First-principles data

amorphous SiO2 with 4.1 OH per nm², reaction O-H* + Ru(EtCp)2 → O-Ru(EtCp)* + EtCpH (Ru(EtCp)2 = bis(ethylcyclopentadienyl)ruthenium) at a full inhibitor layer of acetic acid (bound by AcOH + OH* → C2H3O2* + H2O; 3.4 per nm²), less one molecule per cell,, 1.45 nm² cell, gas at 10 Pa; transition-state theory on ωB97M-V//r2SCAN+rVV10 (remark: not checked against measurements; one patch of a glass that a learned potential made; the slab has a lower form; with estimated vibrations); log10 of the net rate per site in s⁻¹ at 150 °C, ignoring competing reactions -21.7; log10 of the net rate per site in s⁻¹ at 250 °C, ignoring competing reactions -18.2; log10 of the net rate per site in s⁻¹ at 350 °C, ignoring competing reactions -15.8